{"compound": "PbSr4O5", "space_group": "I4, #79", "system": "neutral Sr_Pb center, 40-atom cell, from the pure elements", "method": "r2SCAN", "ΔEf [eV]": -3.46}
{"compound": "RuBa3N3", "space_group": "P6_3/m, #176", "system": "neutral N_i center, 28-atom cell, from the pure elements", "method": "MACE-MPA-0 (machine-learned potential)", "ΔEf [eV]": -0.36}
{"compound": "Al5InAs5Sb", "space_group": "Cm, #8", "system": "neutral Sb_As center (site 5 of 5), 36-atom cell, from the pure elements", "method": "PET-OMat-S (machine-learned potential)", "ΔEf [eV]": 0.69}
{"compound": "AlNiRu2Ti2", "space_group": "P3m1, #156", "system": "neutral V_Ru center (next to 2 Al, 3 Ni, 3 Ru and 6 Ti), 36-atom cell, from the pure elements", "method": "HSE06", "remark": "doubtful: it includes the strain energy of another functional's geometry", "ΔEf [eV]": 2.33}
{"compound": "Cd6SSe4Te", "space_group": "Cm, #8", "system": "neutral Te_Se center (site 1 of 4), 36-atom cell, from the pure elements", "method": "HSE06", "remark": "doubtful: it includes the strain energy of another functional's geometry", "ΔEf [eV]": 0.51}
{"compound": "Zr2WTi2C5", "space_group": "R3m", "system": "neutral W vacancy, 40-atom cell, from the pure elements", "method": "r2SCAN+SOC", "remark": "doubtful: it includes the strain energy of another functional's geometry", "ΔEf [eV]": 4.31}
{"compound": "TaSi7C8", "space_group": "Cm, #8", "system": "neutral Si_C center (site 2 of 8), 32-atom cell, from the pure elements", "method": "r2SCAN", "ΔEf [eV]": 4.19}
{"compound": "RhV3Hf2", "space_group": "R-3m, #166", "system": "neutral Hf_V center, 24-atom cell, from the pure elements", "method": "HSE06", "remark": "doubtful: it includes the strain energy of another functional's geometry", "ΔEf [eV]": 0.91}